| formula | system | method | remark | segregation energy at the most favourable site relative to the corresponding bulk NiAl site, negative if bound [eV] |
|---|---|---|---|---|
| Si_Ni substitution at the Σ3 (111)[1-10] STGB in CsCl-type NiAl | number of solute atoms per unit GB area = 1.76 nm⁻² | DFT-r2SCAN | not checked against measurements | -1.30 |